Computed values

* non-crystalline In-Zn oxide of metal composition In:Zn = 2:1, O atom (neighbours Zn at 1.97 Å (which has 4 O), Zn at 2.08 Å (4 O), In at 2.12 Å (5 O), In at 2.23 Å (6 O)), non-defective cell, melt-quench realization 6, spectrum broadened by 1 eV, photon energies calibrated using the experimental ZnO peak: r2SCAN with half a core hole (remark: such values missed their lab check; a learned potential made the glass) oxygen K-edge XAS onset (0.25 Mb cross-section threshold) 531.49 eV, centroid energy of the O K-edge absorption spectrum between 528 and 548 eV 538.57 eV, location of the 1st of 3 maxima in the O K-edge absorption cross-section 534.2 eV, E_peak (O K-edge XAS, 2nd of 3 peaks) 536.4 eV, O K-edge XANES peak position (peak 3 of 3) 545.9 eV
* amorphous In-Zn oxide (In:Zn = 5:1), O atom (neighbours In at 2.09 Å (which has 6 O), In at 2.09 Å (6 O), In at 2.13 Å (6 O)), defect-free, quenched sample 1, 1 eV broadening, energy scale calibrated to ZnO's measured peak: LAK with a full core hole on r2SCAN geometries (remark: such values missed their lab check; a learned potential made the glass) oxygen K-edge XAS onset (0.25 Mb cross-section threshold) 531.27 eV, centroid energy of the O K-edge absorption spectrum between 528 and 548 eV 537.96 eV, location of the 1st of 2 maxima in the O K-edge absorption cross-section 533.1 eV, E_peak (O K-edge XAS, 2nd of 2 peaks) 537.4 eV
* amorphous indium gallium zinc oxide with an atomic ratio of In:Ga:Zn = 3:2:1, random O atom, defect-free: r2SCAN with a full core hole (remark: such values missed their lab check; a learned potential made the glass) ⟨E_onset⟩ of the O K edge (mean of 4 sites coordinated to 2 In + 1 Ga + 1 Zn, σ_abs = 0.25 Mb, broadening 1 eV, aligned to exp. ZnO peak) 532.12 eV, site-averaged oxygen K-edge X-ray absorption onset for the 3 atoms bound to 2 indium and 1 zinc (taken at 0.25 Mb after 1 eV broadening and calibration to the experimental peak of ZnO) 531.14 eV, site-averaged oxygen K-edge X-ray absorption onset for the 7 atoms bound to 3 indium and 1 gallium (taken at 0.25 Mb after 1 eV broadening and calibration to the experimental peak of ZnO) 531.93 eV, site-averaged oxygen K-edge X-ray absorption onset for the 5 atoms bound to 3 indium and 1 zinc (taken at 0.25 Mb after 1 eV broadening and calibration to the experimental peak of ZnO) 531.66 eV, O K-edge onset for O bonded to 4 In (σ = 0.25 Mb, 1 eV broadening, calibrated to expt. ZnO peak, avg. of 5 sites) 531.67 eV, site-averaged oxygen K-edge X-ray absorption onset for the 3 atoms bound to 1 indium and 2 gallium (taken at 0.25 Mb after 1 eV broadening and calibration to the experimental peak of ZnO) 531.98 eV
* non-crystalline In-Ga oxide of metal composition In:Ga = 1:5, O atom (of a hydroxyl; neighbours Ga at 1.87 Å (which has 4 O), Ga at 2.06 Å (5 O); H at 0.972 Å; 0.97 Å from the defect) at interstitial H (charge +1; as a hydroxyl; nearest metals Ga at 2.4 Å, Ga at 2.5 Å, Ga at 2.6 Å, Ga at 2.8 Å and Ga at 3.1 Å), 1 eV broadening, energies calibrated against the measured ZnO peak: r2SCAN with half a core hole (remark: such values missed their lab check; a learned potential made the glass; includes a lasting rearrangement of the glass) oxygen K-edge XAS onset (0.25 Mb cross-section threshold) 534.58 eV, centroid energy of the O K-edge absorption spectrum between 528 and 548 eV 540.44 eV, oxygen K-shell absorption peak energy Ep (only peak) 539.7 eV